Computed values

Calculations on the reaction O-H* + Ni(dmap)2 → O-Ni(dmap)* + Hdmap (Ni(dmap)2 = bis(1-dimethylamino-2-propoxo)nickel) on methylated amorphous SiO2 with 2.8 Si-CH3/nm² and 1.4 OH/nm² (model of SiOCH) (1.45 nm² cell, gas at 10 Pa) with transition-state theory on r²SCAN+rVV10 (remark: this method missed its lab check on sticking probabilities; a lower path may exist; a spin crossing wasn't calculated; one patch of a glass that a learned potential made; the slab may have a lower form) yield a log10 of the net rate per site in s⁻¹ at 150 °C, ignoring competing reactions of 3.0, a log10 of the net rate per site in s⁻¹ at 250 °C, ignoring competing reactions of 3.6, a log10 of the net rate per site in s⁻¹ at 350 °C, ignoring competing reactions of 3.8 and a log10 of the net rate per site in s⁻¹ at 450 °C, ignoring competing reactions of 3.9.
Calculations on the reaction Ru(cymene)(chd) → Ru(cymene)* + chd* (Ru(cymene)(chd) = (1,3-cyclohexadiene)(p-cymene)ruthenium) at a full inhibitor layer of acetylacetone (enol) (bound by Hacac → C5H7O2* + ½ H2; 3.4 per nm²), less one molecule per cell, on bare TiN(100) (1.78 nm² cell, gas at 10 Pa) with transition-state theory on rev-vdW-DF2//r²SCAN+rVV10 (remark: not checked against measurements; from a constrained structure, not a true saddle; its electronic state is in doubt; the final products' energy is unknown; with estimated vibrations) yield a log10 of the net rate per site in s⁻¹ at 150 °C, ignoring competing reactions of -58.1, a log10 of the net rate per site in s⁻¹ at 250 °C, ignoring competing reactions of -47.5 and a log10 of the net rate per site in s⁻¹ at 350 °C, ignoring competing reactions of -40.2.
With transition-state theory on rev-vdW-DF2//r²SCAN+rVV10, we obtain for the reaction AlEt3 → C6H14Al* + H* (by C-H scission; AlEt3 = triethylaluminium) at a full inhibitor layer of butanethiol (bound by BuSH → C4H9S* + ½ H2; 6.1 per nm²) on pristine W(110) (1.48 nm² cell, gas at 10 Pa) (remark: not checked against measurements; from a constrained structure, not a true saddle; the final products' energy is unknown; with estimated vibrations) a log10 of the net rate per site in s⁻¹ at 150 °C, ignoring competing reactions of -43.8, a log10 of the net rate per site in s⁻¹ at 250 °C, ignoring competing reactions of -36.1 and a log10 of the net rate per site in s⁻¹ at 350 °C, ignoring competing reactions of -30.8.
Calculations on the reaction [C4H9S]* + Ru(EtCp)(NC4H4) → EtCp* + [C4H9S]Ru(NC4H4) (Ru(EtCp)(NC4H4) = (ethylcyclopentadienyl)(pyrrolyl)ruthenium) at a full inhibitor layer of butanethiol (bound by BuSH → C4H9S* + ½ H2; 6.1 per nm²) on pristine Cu(111) (1.48 nm² cell, gas at 10 Pa) with transition-state theory on optB88-vdW//r²SCAN+rVV10 (remark: not checked against measurements; a structure isn't fully relaxed; a surface atom is drawn up, over an unknown barrier; an inhibitor lifts off the surface, over an unknown barrier; from a constrained structure, not a true saddle; the final products' energy is unknown; with estimated vibrations) yield a log10 of the net rate per site in s⁻¹ at 150 °C, ignoring competing reactions of -42.2, a log10 of the net rate per site in s⁻¹ at 250 °C, ignoring competing reactions of -34.2 and a log10 of the net rate per site in s⁻¹ at 350 °C, ignoring competing reactions of -28.8.
With transition-state theory on r²SCAN+rVV10, we obtain for the reaction MoO2Br* + H2 → MoHOBr(OH)* on hydroxylated monoclinic ZrO2(-111) (4.5 bridging OH per nm²) bearing the product of O-H* + MoO2Br2 → O-MoO2Br* + HBr (1.33 nm² cell, gas at 10 Pa) (remark: not checked against measurements; the product can fall back, so it assumes a further step that takes 1 s; with estimated vibrations) a log10 of the net rate per site in s⁻¹ at 150 °C, ignoring competing reactions of -17.0, a log10 of the net rate per site in s⁻¹ at 250 °C, ignoring competing reactions of -15.9, a log10 of the net rate per site in s⁻¹ at 350 °C, ignoring competing reactions of -15.2 and a log10 of the net rate per site in s⁻¹ at 450 °C, ignoring competing reactions of -14.8.
With transition-state theory on r²SCAN+rVV10, we obtain for the reaction Si(OH)(OtBu)3 → Si(OH)(OtBu)2* + OtBu* (Si(OH)(OtBu)3 = tris(tert-butoxy)(hydroxy)silane) at a full inhibitor layer of butanethiol (bound by BuSH → C4H9S* + ½ H2; 5.7 per nm²), less one molecule per cell, on bare Ru(0001) (1.57 nm² cell, gas at 10 Pa) (remark: not checked against measurements; from a constrained structure, not a true saddle; the final products' energy is unknown; with estimated vibrations) a log10 of the net rate per site in s⁻¹ at 150 °C, ignoring competing reactions of -83.4, a log10 of the net rate per site in s⁻¹ at 250 °C, ignoring competing reactions of -68.2 and a log10 of the net rate per site in s⁻¹ at 350 °C, ignoring competing reactions of -57.9.
With transition-state theory on optB88-vdW//r²SCAN+rVV10, we obtain for the reaction C6H6O3P* + H* → PhPO3H2 at a full inhibitor layer of phenylphosphonic acid (bound by PhPO3H2 + OH* → PC6H5O3* + H* + H2O; 3.3 per nm²) on amorphous HfO2 with 6.7×10¹⁴ OH/cm² (1.19 nm² cell) (remark: r2SCAN+rVV10 missed its lab check on layers' densities and losses; no saddle was found; one patch of a glass that a learned potential made; the loss may only thin the layer; with estimated vibrations) a log10 of the net rate per site in s⁻¹ at 150 °C, ignoring competing reactions of -30.4, a log10 of the net rate per site in s⁻¹ at 250 °C, ignoring competing reactions of -21.1, a log10 of the net rate per site in s⁻¹ at 350 °C, ignoring competing reactions of -14.8 and a log10 of the net rate per site in s⁻¹ at 450 °C, ignoring competing reactions of -10.3.
Calculations on the reaction MoF6 → MoF4* + F* + F* at a full inhibitor layer of bis(dimethylamino)dimethylsilane (bound by SiMe2(NMe2)2 → SiC6H17N2* + ½ H2; 2.0 per nm²), less one molecule per cell, on pristine Mo(110) (1.54 nm² cell, gas at 10 Pa) with transition-state theory on rev-vdW-DF2//r²SCAN+rVV10 (remark: not checked against measurements; an upper limit; with estimated vibrations) yield a log10 of the net rate per site in s⁻¹ at 250 °C, ignoring competing reactions of 4.2, a log10 of the net rate per site in s⁻¹ at 400 °C, ignoring competing reactions of 4.1 and a log10 of the net rate per site in s⁻¹ at 550 °C, ignoring competing reactions of 4.1.
Calculations on the reaction [C5H14NSi]* + CoCp(CO)2 → C5H5* + [C5H14NSi]Co(CO)2* (CoCp(CO)2 = dicarbonyl(cyclopentadienyl)cobalt) at a full inhibitor layer of (dimethylamino)trimethylsilane (bound by SiMe3(NMe2) → SiC5H14N* + ½ H2; 2.0 per nm²) on pristine Co(0001) (1.47 nm² cell, gas at 10 Pa) with transition-state theory on r²SCAN+rVV10 (remark: not checked against measurements; from a constrained structure, not a true saddle; with estimated vibrations) yield a log10 of the net rate per site in s⁻¹ at 150 °C, ignoring competing reactions of -20.1, a log10 of the net rate per site in s⁻¹ at 250 °C, ignoring competing reactions of -13.8 and a log10 of the net rate per site in s⁻¹ at 350 °C, ignoring competing reactions of -9.8.
Calculations on the reaction O-[C6H11]* + Ru(EtCp)2 → O-Ru(EtCp)* + [C6H11]EtCp (Ru(EtCp)2 = bis(ethylcyclopentadienyl)ruthenium) at a full inhibitor layer of 3-hexyne (bound by hexyne + H* → C6H11*; 2.8 per nm²) on native copper oxide modeled as Cu2O(100) with 5.6 bridging OH nm⁻² (1.43 nm² cell, gas at 10 Pa) with transition-state theory on optB88-vdW//r²SCAN+rVV10 (remark: not checked against measurements; from a constrained structure, not a true saddle; the final products' energy is unknown; with estimated vibrations) yield a log10 of the net rate per site in s⁻¹ at 150 °C, ignoring competing reactions of -49.3, a log10 of the net rate per site in s⁻¹ at 250 °C, ignoring competing reactions of -40.0 and a log10 of the net rate per site in s⁻¹ at 350 °C, ignoring competing reactions of -33.6.
Calculations on the reaction [C5H4N]H* + Ru(EtCp)2 → [C5H4N]Ru(EtCp)* + EtCpH (Ru(EtCp)2 = bis(ethylcyclopentadienyl)ruthenium) at a full inhibitor layer of pyridine (bound by pyridine → C5H4N* + H*; 2.0 per nm²), less one molecule per cell, on OH-terminated a-MoO3 (4.1 OH/nm²) as a model for molybdenum native oxide (1.46 nm² cell, gas at 10 Pa) with transition-state theory on rev-vdW-DF2//r²SCAN+rVV10 (remark: not checked against measurements; a structure isn't fully relaxed; from a constrained structure, not a true saddle; one patch of a glass that a learned potential made; the separated products may be too high; with estimated vibrations) yield a log10 of the net rate per site in s⁻¹ at 150 °C, ignoring competing reactions of -28.4, a log10 of the net rate per site in s⁻¹ at 250 °C, ignoring competing reactions of -23.2 and a log10 of the net rate per site in s⁻¹ at 350 °C, ignoring competing reactions of -19.7.
Calculations on the reaction [C6H6N]H* + Ru(EtCp)2 → [C6H6N]Ru(EtCp)* + EtCpH (Ru(EtCp)2 = bis(ethylcyclopentadienyl)ruthenium) at a full inhibitor layer of aniline (bound by aniline → aniline*; 0.9 per nm²) on a-Al2O3 with 7.2 F/nm² (1.11 nm² cell, gas at 10 Pa) with transition-state theory on HSE06-D3(BJ)//r²SCAN+rVV10 (remark: not checked against measurements; an unconfirmed saddle; one patch of a glass that a learned potential made; the separated products may be too high; the slab has a lower form; with estimated vibrations) yield a log10 of the net rate per site in s⁻¹ at 150 °C, ignoring competing reactions of -17.3, a log10 of the net rate per site in s⁻¹ at 250 °C, ignoring competing reactions of -14.0 and a log10 of the net rate per site in s⁻¹ at 350 °C, ignoring competing reactions of -11.8.
With transition-state theory on r²SCAN+rVV10, we obtain for the reaction Ru(CO)3(tmm·H)* + H2 → RuH(CO)3(tmm·H)* + H* (with that H on an atom that held the fragment) on disordered RuO2 layer on Ru(0001), with 3.8 OH per nm² (a model of ruthenium's native oxide), carrying the product of O-H* + Ru(tmm)(CO)3 → O-Ru(CO)3(tmm·H)* (1.57 nm² cell, gas at 10 Pa) (remark: not checked against measurements; one patch of a glass that a learned potential made; the product can fall back, so it assumes a further step that takes 1 s; the reference surface relaxed to a lower form; with estimated vibrations) a log10 of the net rate per site in s⁻¹ at 150 °C, ignoring competing reactions of -16.4, a log10 of the net rate per site in s⁻¹ at 250 °C, ignoring competing reactions of -15.3, a log10 of the net rate per site in s⁻¹ at 350 °C, ignoring competing reactions of -14.7 and a log10 of the net rate per site in s⁻¹ at 450 °C, ignoring competing reactions of -14.2.
Calculations on the reaction HfCl4 → HfCl3* + Cl* at a full inhibitor layer of aniline (bound by aniline + OH* → C6H6N* + H2O; 3.3 per nm²) on OH-terminated hexagonal La2O3(0001) at a coverage of 10.0 OH nm⁻² (1.20 nm² cell, gas at 10 Pa) with transition-state theory on ωB97M-V//r²SCAN+rVV10 (remark: not checked against measurements; a surface atom is drawn up, over an unknown barrier; from a constrained structure, not a true saddle; other bonds change too; the product can fall back, so it assumes a further step that takes 1 s; the slab has a lower form; the surface has many forms, and lower ones may exist; the top may be a constrained point on the way into the layer; with estimated vibrations) yield a log10 of the net rate per site in s⁻¹ at 150 °C, ignoring competing reactions of -2.7, a log10 of the net rate per site in s⁻¹ at 250 °C, ignoring competing reactions of -3.2 and a log10 of the net rate per site in s⁻¹ at 350 °C, ignoring competing reactions of -4.8.